MnRhSb (110) surface (F-43m), slab thickness = 10.6 Å by hybrid DFT (HSE06) -> net spin moment 1.37 μ_B/atom
ZrFeNiSi2 (100) surface (I-4m2), slab thickness = 5.6 Å by DFT-PBEsol -> net spin moment 0.11 μ_B/atom
MnFe4 (I4/mmm) by PBEsol+SOC -> net spin moment 1.87 μ_B/atom
Rb2MnHgCl6 (11-20) surface (R-3), slab thickness = 10.9 Å by HSE12s (remark: not the ground state) -> net spin moment 0.50 μ_B/atom
TiMnSe4 (C2/m) by vdW-DF2 -> net spin moment 0.47 μ_B/atom
LaCr2P2 (101) surface (I4/mmm), slab thickness = 10.7 Å by rev-vdW-DF2 (remark: doubtful) -> net spin moment 0.32 μ_B/atom
Rb3NiO2, thin film exposing the (100) face, thickness: approx. 9 Å by HISS -> net spin moment 0.17 μ_B/atom
InCrS3 (Cmc21), 2D sheet, 1L nanosheet by DFT (r2SCAN) -> net spin moment 0.60 μ_B/atom
Sc4TiIn5 (P4/mmm) by r²SCAN+rVV10 -> net spin moment 0.27 μ_B/atom
CuNiO2, (100) film, about 7 Å thick (on the ordered crystal's own axes) by hybrid DFT (HSE06) (remark: doubtful) -> net spin moment 0.25 μ_B/atom
Ni2MnFe (P4/mmm) by DFT (LDA) -> net spin moment 1.05 μ_B/atom
TaNbCo4 (Cmc21) by DFT-PBEsol (remark: doubtful) -> net spin moment 0.09 μ_B/atom
Fe2Ir3Zn (110) surface (P4/mmm), slab thickness = 5.7 Å by hybrid DFT (HSE06) -> net spin moment 1.52 μ_B/atom
K2AgVCl6 (10-10) surface (P-3m1), slab thickness = 11.9 Å by DFT (r2SCAN) -> net spin moment 0.20 μ_B/atom
NpS2 (P4/nmm) by r²SCAN-L -> net spin moment 1.20 μ_B/atom
YRuO3 (001) surface (Pnma), slab thickness = 7.7 Å by DFT (r2SCAN) -> net spin moment 0.47 μ_B/atom